First-principles data

BaMgSe2O8 in R-3, no. 148; r2SCAN; elastic stiffness constant C11 112 GPa; elastic stiffness constant C12 31.7 GPa; elastic stiffness constant C13 33.6 GPa; elastic stiffness constant C33 60.6 GPa; elastic stiffness constant C44 36.9 GPa; elastic stiffness constant C14 13.7 GPa
CuAsO4 in C2/m, no. 12; r2SCAN+rVV10; elastic stiffness constant C46 -78.9 GPa
MnHo6Te2 in P-62m, no. 189; r2SCAN+rVV10; elastic stiffness constant C11 108 GPa; elastic stiffness constant C12 48.3 GPa; elastic stiffness constant C13 38.9 GPa; elastic stiffness constant C33 87.5 GPa; elastic stiffness constant C44 49.5 GPa
Zn2Cd2NaAs3 in R-3m, no. 166; r2SCAN; elastic stiffness constant C11 116 GPa; elastic stiffness constant C12 38.0 GPa; elastic stiffness constant C13 19.0 GPa; elastic stiffness constant C33 56.9 GPa; elastic stiffness constant C44 15.1 GPa; elastic stiffness constant C14 1.4 GPa
Cr2InSe4 in Fd-3m, no. 227; r2SCAN; elastic stiffness constant C11 81.6 GPa; elastic stiffness constant C12 61.5 GPa; elastic stiffness constant C44 32.6 GPa
Lu2Ni2In in Cmmm; r2SCAN; elastic stiffness constant C11 124 GPa; elastic stiffness constant C12 76.6 GPa; elastic stiffness constant C13 80.3 GPa; elastic stiffness constant C22 158 GPa; elastic stiffness constant C23 55.8 GPa; elastic stiffness constant C33 123 GPa
Sr4GeP in P4/mmm, no. 123; r2SCAN; elastic stiffness constant C11 59.7 GPa; elastic stiffness constant C12 32.3 GPa; elastic stiffness constant C13 10.8 GPa; elastic stiffness constant C33 79.9 GPa; elastic stiffness constant C44 13.2 GPa; elastic stiffness constant C66 34.6 GPa
Ga3ZnMg3 in C2/m, no. 12; r2SCAN; elastic stiffness constant C44 25.1 GPa; elastic stiffness constant C55 43.9 GPa; elastic stiffness constant C66 22.3 GPa; elastic stiffness constant C15 -0.8 GPa; elastic stiffness constant C25 4.3 GPa; elastic stiffness constant C35 1.9 GPa